Relaxed structures from a DFT study of vanadium (V, which isn't a vacancy) on Si's site next to a vacancy of C in SiC (P63mc)

They can include metastable forms and reference structures, such as a clean host or a free molecule. Learned potentials proposed many of the starting structures, and made any amorphous part.

A periodic cell (C79Si79V, charge -2, net moment 1 μB), relaxed in HSE06:
159
Lattice="-6.1558 10.6622 0 7.6948 -2.6655 -10.0772 -12.3116 -5.3311 0" pbc="T T T"
Si -4.569 2.821 -10.061
Si -1.586 2.819 -10.058
C -6.159 -5.337 -8.189
C -3.084 -5.331 -8.187
C -7.69 -2.67 -8.19
C -4.616 -2.661 -8.19
C -1.54 -2.664 -8.189
C 1.541 -2.685 -8.2
C 4.615 -2.687 -8.198
C -9.23 -0.004 -8.187
C -6.157 0.003 -8.19
C -3.076 0.009 -8.188
C 0.005 -0.004 -8.189
C 3.08 -0.012 -8.194
C -1.515 2.65 -8.151
C -10.777 2.661 -8.187
C -7.705 2.663 -8.185
C -4.639 2.652 -8.153
C 1.55 2.657 -8.186
C -6.162 5.324 -8.192
C -3.077 5.267 -8.196
C 0.006 5.321 -8.19
Si -4.62 -6.224 -7.557
Si -6.153 -3.557 -7.558
Si -3.078 -3.552 -7.559
Si 0.004 -3.567 -7.569
Si -7.691 -0.889 -7.561
Si -4.614 -0.878 -7.563
Si -1.538 -0.884 -7.563
Si 1.541 -0.91 -7.571
Si 4.614 -0.911 -7.566
Si -9.237 1.775 -7.556
Si -6.159 1.78 -7.551
Si -3.077 1.793 -7.557
Si 0.004 1.771 -7.552
Si 3.081 1.767 -7.562
Si -7.693 4.443 -7.559
Si -4.596 4.437 -7.575
Si -1.559 4.435 -7.574
Si 1.537 4.437 -7.56
Si -3.078 7.035 -7.609
Si -0.005 7.092 -7.564
C -7.694 -6.224 -5.669
C -9.232 -3.561 -5.668
C -6.153 -3.552 -5.665
C -3.08 -3.55 -5.664
C -10.769 -0.893 -5.661
C -7.696 -0.89 -5.666
C -4.618 -0.879 -5.671
C -1.538 -0.888 -5.667
C 1.541 -0.898 -5.67
C -12.31 1.774 -5.663
C -9.238 1.777 -5.659
C -6.169 1.777 -5.653
C -3.077 1.781 -5.658
C 0.011 1.768 -5.653
C -10.774 4.445 -5.662
C -7.701 4.445 -5.661
C -4.625 4.438 -5.655
C -1.526 4.437 -5.654
C -6.154 7.103 -5.672
C -3.074 7.097 -5.681
Si -3.075 5.322 -5.052
Si -4.609 7.984 -5.052
Si -6.155 -5.328 -5.032
Si -7.697 -2.669 -5.042
Si -4.617 -2.655 -5.034
Si -1.533 -2.669 -5.045
Si -9.234 -0.001 -5.037
Si -6.159 0.005 -5.038
Si -3.077 0.006 -5.042
Si 0.004 -0.007 -5.039
Si 3.078 -0.007 -5.043
Si -10.776 2.668 -5.035
Si -7.701 2.671 -5.031
Si -4.622 2.668 -5.04
Si -1.533 2.666 -5.041
Si 1.542 2.66 -5.037
Si -9.238 5.338 -5.029
Si -6.153 5.327 -5.039
Si 0 5.327 -5.038
Si -1.542 7.99 -5.047
C -9.238 -5.331 -3.155
C -7.707 -2.668 -3.165
C -4.619 -2.623 -3.159
C -6.163 0.011 -3.157
C -3.074 0.007 -3.161
C -13.845 2.672 -3.151
C -12.313 5.343 -3.153
C -3.071 5.331 -3.151
C -7.683 7.99 -3.167
C -4.611 7.993 -3.157
C -10.774 -2.664 -3.148
C -12.305 0.006 -3.146
C -9.235 0.006 -3.148
C 0 -0.005 -3.15
C -10.773 2.678 -3.148
C -7.703 2.678 -3.142
C -4.617 2.664 -3.147
C -1.535 2.665 -3.147
C -9.237 5.345 -3.149
C -6.153 5.333 -3.149
Si -10.777 -4.443 -2.516
Si -7.698 -4.438 -2.507
Si -12.313 -1.773 -2.517
Si -9.236 -1.774 -2.511
Si -6.183 -1.767 -2.515
Si -3.052 -1.772 -2.517
Si -13.846 0.896 -2.519
Si -10.77 0.904 -2.514
Si -7.696 0.9 -2.512
Si -4.617 0.881 -2.52
Si -1.541 0.886 -2.516
Si -15.387 3.556 -2.52
Si -12.307 3.58 -2.51
Si -9.239 3.583 -2.505
Si -6.155 3.557 -2.517
Si -3.076 3.554 -2.521
Si -7.692 6.222 -2.505
Si -4.611 6.217 -2.52
Si -10.775 6.257 -2.463
Si -6.152 8.878 -2.516
C -6.247 -1.77 -0.672
C -9.146 8.879 -0.673
C -10.794 -4.437 -0.622
C -12.323 -1.766 -0.622
C -9.267 -1.765 -0.62
C -13.836 0.913 -0.623
C -10.772 0.92 -0.62
C -7.701 0.913 -0.62
C -4.617 0.869 -0.629
C -1.548 0.887 -0.622
C -15.383 3.558 -0.625
C -12.293 3.629 -0.619
C -9.247 3.628 -0.616
C -6.147 3.55 -0.623
C -3.078 3.555 -0.624
C -13.915 6.227 -0.625
C -7.629 6.219 -0.623
C -4.592 6.218 -0.623
C -6.124 8.882 -0.622
V -10.777 7.571 -0.341
Si -10.787 -2.66 -0.001
Si -7.706 -2.662 -0.012
Si -3.085 -0.056 -0.014
Si -15.373 0.006 -0.003
Si -12.305 0.017 -0.003
Si -9.237 0.013 -0.004
Si -6.16 -0.041 -0.015
Si -0.009 -0.005 -0.004
Si -4.617 2.647 -0.007
Si -16.913 2.664 -0.002
Si -13.826 2.71 -0.003
Si -10.77 2.718 -0.003
Si -7.711 2.701 -0.003
Si -1.544 2.66 -0.003
Si -15.407 5.335 -0.001
Si -6.135 5.327 -0.001
Si -7.685 7.991 -0.012

A periodic cell (C79Si79V, charge -1), relaxed in HSE06:
159
Lattice="-6.1558 10.6622 0 7.6948 -2.6655 -10.0772 -12.3116 -5.3311 0" pbc="T T T"
Si -4.62 -7.99 -10.073
Si -6.155 -5.327 -10.069
Si -3.083 -5.33 -10.07
Si -7.69 -2.672 -10.073
Si -4.617 -2.669 -10.07
Si -1.542 -2.667 -10.075
Si 4.622 -2.655 -10.075
Si -6.157 -0.012 -10.074
Si -7.705 2.669 -10.073
C -4.603 2.673 -8.254
C -1.553 2.674 -8.255
C -3.077 5.315 -8.254
C -6.154 -5.329 -8.176
C -3.082 -5.329 -8.177
C -7.691 -2.669 -8.179
C -4.618 -2.669 -8.177
C -1.543 -2.668 -8.181
C 1.538 -2.664 -8.19
C 4.619 -2.66 -8.186
C -9.232 0 -8.188
C -6.155 -0.005 -8.185
C -3.08 -0.005 -8.189
C 0.002 -0.002 -8.19
C 3.081 -0.001 -8.184
C -10.773 2.67 -8.18
C -7.698 2.668 -8.185
C 1.543 2.665 -8.191
C -6.162 5.332 -8.188
C 0.004 5.334 -8.194
Si 0 -3.555 -7.557
Si -7.694 -0.888 -7.553
Si -1.54 -0.888 -7.558
Si 1.541 -0.888 -7.556
Si -9.233 1.777 -7.553
Si -6.142 1.785 -7.588
Si -3.078 1.786 -7.595
Si -0.013 1.785 -7.591
Si 3.078 1.776 -7.553
Si -4.609 4.438 -7.595
Si -1.546 4.439 -7.597
Si 1.539 4.443 -7.561
Si -3.078 7.093 -7.589
Si 0 7.108 -7.557
Si -4.617 -6.215 -7.532
Si -6.152 -3.556 -7.531
Si -3.081 -3.556 -7.534
Si -4.616 -0.894 -7.544
Si 4.621 -0.886 -7.54
Si -7.699 4.446 -7.544
C -9.235 -3.554 -5.659
C -10.772 -0.888 -5.666
C -7.695 -0.888 -5.66
C -1.539 -0.889 -5.664
C 1.54 -0.888 -5.663
C -12.311 1.777 -5.663
C -9.233 1.777 -5.66
C -6.149 1.781 -5.683
C -3.077 1.78 -5.687
C -0.006 1.781 -5.683
C -4.614 4.441 -5.688
C -1.54 4.442 -5.688
C -6.156 7.108 -5.663
C -3.078 7.101 -5.682
C -7.686 -6.214 -5.641
C -6.152 -3.557 -5.632
C -3.082 -3.556 -5.634
C -4.616 -0.901 -5.645
C -10.773 4.447 -5.633
C -7.705 4.449 -5.646
Si -4.613 2.667 -5.055
Si -1.542 2.668 -5.055
Si -3.078 5.327 -5.055
Si -9.234 -5.332 -5.032
Si -6.14 -5.322 -4.964
Si -7.695 -2.666 -5.027
Si -4.616 -2.683 -4.966
Si -1.539 -2.665 -5.031
Si -9.233 0 -5.037
Si -6.153 0.003 -5.041
Si -3.078 0.004 -5.044
Si -0.002 0.003 -5.046
Si -10.772 2.666 -5.029
Si -7.69 2.667 -5.041
Si 1.535 2.665 -5.045
Si -9.249 5.341 -4.967
Si -6.152 5.329 -5.044
Si -0.003 5.329 -5.047
Si -4.615 7.993 -5.045
Si -1.541 7.993 -5.04
C -10.778 -2.665 -3.153
C -12.312 -0.003 -3.155
C -6.163 0.011 -3.154
C -3.069 0.017 -3.155
C -0.004 0.005 -3.154
C -13.859 2.648 -3.153
C -7.688 2.655 -3.154
C -4.615 2.666 -3.16
C -1.538 2.671 -3.16
C -6.136 5.331 -3.156
C -3.074 5.324 -3.16
C -4.613 7.996 -3.153
C -9.251 -5.33 -3.147
C -7.701 -2.663 -3.145
C -4.615 -2.64 -3.073
C -9.236 -0.002 -3.148
C -10.773 2.659 -3.147
C -12.335 5.317 -3.071
C -9.21 5.321 -3.074
C -7.688 8.001 -3.148
Si -10.781 -4.441 -2.517
Si -7.709 -4.446 -2.507
Si -12.314 -1.776 -2.52
Si -9.237 -1.778 -2.518
Si -6.159 -1.766 -2.511
Si -3.073 -1.761 -2.512
Si -13.852 0.88 -2.521
Si -10.774 0.887 -2.519
Si -7.695 0.888 -2.519
Si -4.617 0.889 -2.525
Si -1.538 0.897 -2.522
Si -12.322 3.543 -2.51
Si -9.225 3.546 -2.511
Si -15.388 3.554 -2.519
Si -6.154 3.554 -2.525
Si -3.078 3.552 -2.525
Si -7.678 6.217 -2.513
Si -4.607 6.217 -2.523
Si -6.153 8.888 -2.523
V -10.772 6.22 -2.024
C -10.784 -4.439 -0.621
C -12.314 -1.776 -0.622
C -9.245 -1.775 -0.621
C -6.185 -1.753 -0.624
C -13.852 0.876 -0.623
C -10.776 0.879 -0.622
C -7.697 0.887 -0.623
C -4.618 0.889 -0.626
C -1.536 0.901 -0.623
C -12.322 3.512 -0.624
C -9.226 3.517 -0.625
C -15.386 3.554 -0.622
C -6.153 3.553 -0.626
C -3.078 3.551 -0.624
C -13.891 6.231 -0.623
C -7.651 6.232 -0.627
C -4.601 6.219 -0.625
C -9.202 8.917 -0.625
C -6.145 8.894 -0.625
Si -12.288 5.344 -0.121
Si -9.257 5.349 -0.123
Si -10.77 7.967 -0.122
Si -7.705 -2.662 -0.001
Si -6.162 0.003 0
Si -16.923 2.666 -0.002
Si -10.774 2.655 -0.002
Si -7.694 2.66 -0.001
Si -4.617 2.663 0
Si -6.143 5.333 -0.002
Si -7.683 8.004 -0.007

A periodic cell (C79Si79V, net moment 1 μB), relaxed in HSE06:
159
Lattice="-6.1558 10.6622 0 7.6948 -2.6655 -10.0772 -12.3116 -5.3311 0" pbc="T T T"
Si -6.156 -5.331 -10.074
Si 0.001 -5.33 -10.076
Si -7.693 -2.665 -10.076
Si -6.156 -0.002 -10.073
Si -3.077 0 -10.076
Si -7.696 2.668 -10.072
Si -3.08 -5.315 -10.033
Si -4.604 -2.675 -10.034
Si -1.547 -2.67 -10.033
C -6.162 -5.335 -8.186
C -7.706 -2.666 -8.187
C 1.56 -2.664 -8.195
C 4.622 -2.669 -8.194
C -9.233 0.003 -8.191
C -6.156 0.007 -8.183
C -3.075 0.005 -8.19
C 0.011 0.019 -8.195
C 3.078 0.002 -8.191
C -10.778 2.654 -8.191
C -7.688 2.663 -8.183
C -4.615 2.667 -8.189
C -1.538 2.668 -8.193
C 1.538 2.674 -8.195
C -6.149 5.332 -8.19
C -3.074 5.33 -8.193
C -0.001 5.328 -8.195
C -3.081 -5.354 -8.145
C -4.638 -2.658 -8.146
C -1.499 -2.642 -8.145
Si -4.622 -6.229 -7.56
Si -6.165 -3.555 -7.559
Si 0.022 -3.548 -7.561
Si -7.695 -0.889 -7.56
Si -4.616 -0.891 -7.563
Si -1.523 -0.871 -7.561
Si 1.541 -0.886 -7.564
Si 4.613 -0.892 -7.562
Si -9.233 1.779 -7.56
Si -6.153 1.778 -7.559
Si -3.076 1.778 -7.561
Si 0.004 1.788 -7.561
Si 3.071 1.779 -7.56
Si -7.696 4.444 -7.563
Si -4.614 4.444 -7.561
Si -1.538 4.442 -7.561
Si 1.54 4.446 -7.561
Si -3.068 7.107 -7.562
Si 0 7.102 -7.561
V -3.058 -3.543 -7.186
C -7.711 -6.23 -5.664
C -9.245 -3.554 -5.663
C -6.194 -3.576 -5.661
C -10.77 -0.883 -5.662
C -7.694 -0.891 -5.661
C -4.594 -0.915 -5.664
C 1.54 -0.886 -5.666
C -1.519 -0.844 -5.67
C -12.316 1.766 -5.663
C -9.234 1.781 -5.661
C -6.155 1.777 -5.662
C -3.08 1.777 -5.664
C 0.005 1.791 -5.664
C -10.813 4.416 -5.662
C -4.618 4.441 -5.665
C -1.54 4.44 -5.664
C -7.706 4.476 -5.665
C -6.112 7.105 -5.671
C -3.069 7.104 -5.666
Si -4.66 -2.71 -5.056
Si -1.512 -2.646 -5.13
Si -9.297 5.316 -5.06
Si -6.185 -5.35 -5.035
Si -10.775 -2.657 -5.034
Si -7.716 -2.665 -5.032
Si -9.233 0.002 -5.034
Si -6.156 -0.008 -5.035
Si -3.067 0.003 -5.04
Si 0.014 0.018 -5.037
Si 3.071 0 -5.038
Si -10.783 2.645 -5.032
Si -7.702 2.671 -5.036
Si -4.615 2.667 -5.04
Si -1.539 2.666 -5.038
Si -6.149 5.341 -5.04
Si -3.077 5.33 -5.039
Si -0.002 5.325 -5.034
Si -4.598 8.001 -5.04
Si -1.539 7.988 -5.037
C -4.608 -2.683 -3.174
C -6.154 -0.002 -3.151
C -3.077 0 -3.154
C -7.696 2.668 -3.151
C -4.616 2.666 -3.152
C -9.245 5.347 -3.176
C -6.155 5.333 -3.155
C -7.706 7.991 -3.205
C -4.613 7.998 -3.153
C -9.237 -5.33 -3.147
C -10.773 -2.662 -3.143
C -7.7 -2.665 -3.145
C -12.311 -0.002 -3.143
C -9.234 0 -3.144
C 0.004 0.005 -3.15
C -13.852 2.662 -3.146
C -10.776 2.66 -3.145
C -1.538 2.667 -3.147
C -12.32 5.326 -3.148
C -3.077 5.331 -3.149
Si -10.772 -4.437 -2.507
Si -7.7 -4.444 -2.514
Si -12.311 -1.777 -2.505
Si -9.238 -1.774 -2.502
Si -6.158 -1.779 -2.528
Si -3.073 -1.781 -2.541
Si -13.848 0.885 -2.508
Si -10.773 0.883 -2.502
Si -7.698 0.887 -2.511
Si -4.614 0.889 -2.521
Si -1.537 0.89 -2.519
Si -12.316 3.549 -2.513
Si -15.389 3.555 -2.515
Si -9.237 3.554 -2.529
Si -6.154 3.557 -2.521
Si -3.077 3.554 -2.517
Si -10.783 6.213 -2.519
Si -7.696 6.227 -2.542
Si -4.615 6.221 -2.521
Si -6.16 8.884 -2.542
C -10.772 -4.434 -0.611
C -12.311 -1.777 -0.609
C -9.236 -1.774 -0.606
C -6.151 -1.779 -0.633
C -13.843 0.884 -0.611
C -10.771 0.885 -0.606
C -7.698 0.887 -0.616
C -4.614 0.89 -0.629
C -1.538 0.889 -0.626
C -15.389 3.555 -0.622
C -12.313 3.553 -0.621
C -9.234 3.559 -0.634
C -6.154 3.557 -0.629
C -3.077 3.555 -0.624
C -13.851 6.22 -0.622
C -10.774 6.219 -0.629
C -7.697 6.222 -0.643
C -4.615 6.221 -0.628
C -9.233 8.882 -0.641
C -6.16 8.883 -0.64
Si -6.152 0.002 -0.004
Si -3.076 -0.002 -0.007
Si 0 -0.001 -0.004
Si -7.692 2.669 -0.004
Si -4.615 2.667 -0.003
Si -12.313 5.33 0
Si -9.233 5.333 -0.006
Si -6.156 5.335 -0.008
Si -10.77 7.996 -0.006
Si -7.695 7.996 -0.01
Si -4.619 7.998 -0.006

A periodic cell (C79Si79V, charge +2, net moment 1 μB), relaxed in HSE06:
159
Lattice="-6.1558 10.6622 0 7.6948 -2.6655 -10.0772 -12.3116 -5.3311 0" pbc="T T T"
Si -4.618 -7.995 -10.073
Si -3.084 -5.332 -10.073
Si -0.021 -5.314 -10.052
Si -4.622 -2.671 -10.074
Si -1.542 -2.667 -10.07
Si 1.543 -2.649 -10.07
Si 4.62 -2.646 -10.071
Si -6.183 -0.016 -10.064
Si -3.073 -0.028 -10.052
Si 0.017 -0.005 -10.07
Si 3.082 0.001 -10.075
Si 6.154 0.001 -10.076
Si -7.72 2.649 -10.063
Si 1.556 2.658 -10.072
Si 4.614 2.659 -10.074
Si 0.018 5.342 -10.067
Si 3.074 5.328 -10.075
Si -1.431 2.624 -10.043
Si -3.06 5.446 -10.042
C -4.614 2.667 -8.259
C -6.155 -5.331 -8.184
C -3.079 -5.331 -8.184
C -7.695 -2.667 -8.185
C -4.617 -2.667 -8.184
C -1.538 -2.665 -8.185
C 1.539 -2.667 -8.189
C 4.619 -2.665 -8.186
C -9.233 0 -8.188
C -6.156 -0.004 -8.188
C -3.075 -0.004 -8.181
C -0.001 0 -8.19
C 3.079 -0.001 -8.185
C -10.772 2.667 -8.184
C -7.698 2.667 -8.188
C -1.547 2.678 -8.199
C 1.539 2.667 -8.19
C -6.158 5.335 -8.181
C -3.071 5.318 -8.198
C 0.005 5.334 -8.188
Si -4.618 -6.219 -7.556
Si -6.157 -3.556 -7.556
Si -3.078 -3.554 -7.558
Si -0.002 -3.551 -7.55
Si -7.697 -0.89 -7.555
Si -4.62 -0.893 -7.556
Si -1.537 -0.892 -7.55
Si 1.543 -0.887 -7.553
Si 4.621 -0.883 -7.552
Si -9.235 1.775 -7.554
Si -6.15 1.78 -7.586
Si -3.093 1.778 -7.579
Si 0.015 1.771 -7.554
Si 3.081 1.776 -7.554
Si -7.7 4.442 -7.556
Si -4.623 4.429 -7.579
Si 1.545 4.444 -7.553
Si -1.524 4.451 -7.551
Si -3.076 7.124 -7.553
Si 0.005 7.112 -7.553
C -9.234 -3.554 -5.66
C -3.075 -3.553 -5.659
C -10.772 -0.888 -5.662
C -7.694 -0.888 -5.661
C -4.616 -0.888 -5.66
C -1.536 -0.888 -5.662
C 1.541 -0.889 -5.662
C -12.31 1.777 -5.66
C -9.232 1.777 -5.661
C -6.151 1.779 -5.679
C -3.08 1.78 -5.68
C -0.002 1.779 -5.667
C -7.693 4.442 -5.66
C -4.615 4.439 -5.68
C -1.538 4.443 -5.668
C -6.154 7.109 -5.661
C -3.077 7.105 -5.666
C -7.69 -6.218 -5.646
C -6.155 -3.555 -5.65
C -10.772 4.444 -5.65
Si -4.613 -2.663 -5.056
Si -9.229 5.333 -5.056
Si -6.15 -5.328 -5.045
Si -7.699 -2.662 -5.042
Si -1.533 -2.662 -5.043
Si -12.309 -0.001 -5.037
Si -9.234 -0.001 -5.039
Si -6.157 0.005 -5.047
Si -3.075 0.005 -5.047
Si 0.001 0.001 -5.039
Si 3.075 0.003 -5.038
Si -10.77 2.66 -5.042
Si -7.69 2.662 -5.047
Si -4.617 2.665 -5.049
Si -1.542 2.666 -5.044
Si 1.538 2.668 -5.038
Si -6.15 5.331 -5.047
Si -3.079 5.327 -5.044
Si -4.617 7.997 -5.039
Si -1.536 7.992 -5.04
C -6.155 0.002 -3.152
C -3.076 0.005 -3.155
C 0.002 0.002 -3.151
C -7.692 2.665 -3.152
C -4.617 2.665 -3.157
C -1.54 2.666 -3.155
C -6.15 5.33 -3.155
C -3.078 5.329 -3.155
C -7.689 8 -3.151
C -4.614 7.996 -3.151
C -9.236 -5.333 -3.147
C -10.774 -2.666 -3.149
C -7.696 -2.661 -3.147
C -4.61 -2.654 -3.136
C -12.312 -0.001 -3.149
C -9.234 0 -3.149
C -13.854 2.663 -3.148
C -10.769 2.662 -3.147
C -12.305 5.334 -3.08
C -9.22 5.331 -3.136
Si -10.741 6.237 -2.618
Si -10.778 -4.439 -2.517
Si -7.725 -4.427 -2.525
Si -12.314 -1.778 -2.52
Si -9.242 -1.773 -2.518
Si -6.164 -1.768 -2.53
Si -3.059 -1.762 -2.532
Si -13.853 0.88 -2.519
Si -10.773 0.879 -2.518
Si -7.696 0.887 -2.525
Si -4.615 0.892 -2.526
Si -1.536 0.893 -2.523
Si -12.313 3.518 -2.526
Si -9.23 3.542 -2.53
Si -15.393 3.551 -2.517
Si -6.151 3.553 -2.525
Si -3.078 3.553 -2.523
Si -7.672 6.228 -2.532
Si -4.612 6.219 -2.523
Si -6.148 8.89 -2.521
C -10.777 -4.442 -0.623
C -12.314 -1.779 -0.624
C -9.239 -1.773 -0.622
C -6.158 -1.798 -0.63
C -13.855 0.883 -0.624
C -10.772 0.881 -0.622
C -7.698 0.886 -0.627
C -4.617 0.886 -0.627
C -1.539 0.887 -0.626
C -12.31 3.499 -0.625
C -15.395 3.55 -0.624
C -9.253 3.562 -0.63
C -6.157 3.554 -0.627
C -3.079 3.551 -0.626
C -13.896 6.248 -0.624
C -7.696 6.234 -0.636
C -4.619 6.219 -0.627
C -9.222 8.878 -0.635
C -6.154 8.888 -0.625
V -12.226 5.38 -0.236

A periodic cell (C79Si79V, charge +2, net moment 1 μB), relaxed in HSE06:
159
Lattice="-6.1558 10.6622 0 7.6948 -2.6655 -10.0772 -12.3116 -5.3311 0" pbc="T T T"
Si -1.537 2.668 -10.074
Si 1.543 2.664 -10.075
Si -3.076 5.331 -10.075
Si 0 5.332 -10.074
C -3.078 -5.352 -8.186
C -6.16 -5.332 -8.191
C -7.688 -2.665 -8.189
C 1.531 -2.665 -8.19
C 4.613 -2.666 -8.189
C -4.607 -2.649 -8.189
C -1.548 -2.649 -8.189
C -9.232 0.001 -8.189
C -6.155 0.005 -8.189
C -3.077 0.012 -8.192
C -0.001 0.006 -8.189
C 3.075 0 -8.189
C -10.775 2.662 -8.189
C -7.693 2.664 -8.189
C -4.616 2.67 -8.189
C -1.537 2.67 -8.189
C 1.543 2.667 -8.188
C -6.152 5.332 -8.192
C -3.077 5.333 -8.19
C 0.001 5.332 -8.189
Si -4.636 -6.229 -7.572
Si -6.157 -3.561 -7.568
Si 0.001 -3.56 -7.568
Si -7.693 -0.887 -7.562
Si -4.613 -0.868 -7.57
Si -1.542 -0.868 -7.569
Si 1.537 -0.886 -7.561
Si 4.609 -0.891 -7.561
Si -9.234 1.775 -7.561
Si -6.151 1.78 -7.563
Si -3.075 1.788 -7.561
Si 0.002 1.783 -7.561
Si 3.079 1.775 -7.561
Si -7.677 4.435 -7.571
Si -4.61 4.443 -7.56
Si -1.537 4.446 -7.558
Si 1.54 4.443 -7.559
Si -3.08 7.107 -7.56
Si -0.005 7.106 -7.56
V -3.078 -3.581 -7.403
C -7.696 -6.221 -5.664
C -9.229 -3.557 -5.665
C -6.142 -3.565 -5.67
C -10.773 -0.89 -5.665
C -7.692 -0.89 -5.665
C -4.599 -0.894 -5.67
C -1.557 -0.896 -5.67
C 1.536 -0.891 -5.664
C -12.313 1.782 -5.665
C -9.233 1.779 -5.664
C -6.151 1.779 -5.666
C -3.077 1.778 -5.665
C -0.003 1.773 -5.665
C -4.616 4.443 -5.664
C -1.538 4.445 -5.664
C -10.775 4.461 -5.669
C -7.691 4.46 -5.668
C -6.169 7.097 -5.669
C -3.083 7.106 -5.665
Si -6.172 -5.339 -5.027
Si -7.708 -2.658 -5.034
Si -4.704 -2.618 -4.995
Si -1.45 -2.617 -4.993
Si -9.237 -0.004 -5.04
Si -6.17 0.005 -5.032
Si -3.077 0.016 -5.027
Si 0.014 0.007 -5.032
Si 3.078 0 -5.037
Si -10.774 2.647 -5.032
Si -7.696 2.645 -5.03
Si -4.612 2.668 -5.035
Si -1.537 2.67 -5.038
Si 1.54 2.666 -5.04
Si -9.233 5.206 -4.972
Si -6.139 5.323 -5.026
Si -3.074 5.33 -5.037
Si 0.001 5.33 -5.039
Si -4.603 8.004 -5.032
Si -1.542 7.996 -5.037
C -10.772 -2.667 -3.152
C -7.692 -2.668 -3.152
C -4.603 -2.674 -3.151
C -12.311 0 -3.152
C -9.233 0 -3.152
C -6.153 -0.001 -3.151
C -10.773 2.668 -3.15
C -1.539 2.665 -3.151
C -4.619 7.994 -3.15
C -9.235 -5.332 -3.15
C -3.078 0.001 -3.148
C -0.003 -0.002 -3.15
C -13.852 2.665 -3.15
C -7.694 2.667 -3.149
C -4.616 2.665 -3.15
C -12.313 5.33 -3.149
C -9.233 5.343 -3.14
C -6.154 5.33 -3.148
C -3.077 5.331 -3.15
C -7.708 7.988 -3.15
Si -10.771 -4.441 -2.519
Si -7.7 -4.445 -2.516
Si -12.313 -1.777 -2.524
Si -9.236 -1.778 -2.524
Si -6.168 -1.771 -2.515
Si -3.077 -1.764 -2.508
Si -13.849 0.887 -2.519
Si -10.774 0.885 -2.523
Si -7.698 0.885 -2.517
Si -4.617 0.893 -2.514
Si -1.538 0.894 -2.516
Si -9.234 3.535 -2.508
Si -15.388 3.554 -2.517
Si -12.317 3.55 -2.516
Si -6.15 3.551 -2.513
Si -3.076 3.555 -2.518
Si -10.786 6.213 -2.506
Si -7.68 6.213 -2.504
Si -4.61 6.217 -2.514
Si -6.142 8.892 -2.512
C -10.774 -4.441 -0.621
C -12.312 -1.778 -0.627
C -9.232 -1.779 -0.628
C -6.153 -1.779 -0.627
C -13.846 0.887 -0.622
C -10.772 0.893 -0.629
C -7.698 0.887 -0.623
C -4.619 0.888 -0.624
C -1.54 0.888 -0.624
C -15.39 3.553 -0.624
C -12.312 3.556 -0.625
C -9.233 3.558 -0.624
C -6.156 3.554 -0.623
C -3.078 3.554 -0.624
C -13.851 6.219 -0.625
C -10.772 6.22 -0.624
C -7.693 6.22 -0.623
C -4.614 6.219 -0.623
C -9.233 8.885 -0.625
C -6.157 8.884 -0.625
Si -10.773 -2.657 -0.021
Si -7.693 -2.668 -0.008
Si -12.302 -0.004 -0.016
Si -9.244 -0.004 -0.015
Si -6.157 0.001 -0.004
Si -3.08 0.002 0
Si -0.003 0.001 -0.004
Si -13.85 2.665 -0.004
Si -10.775 2.67 -0.006
Si -7.693 2.666 -0.002
Si -4.617 2.666 -0.001
Si -1.542 2.665 -0.008
Si -15.389 5.33 -0.004
Si -12.313 5.331 0
Si -3.075 5.33 -0.004
Si -4.615 7.995 -0.001
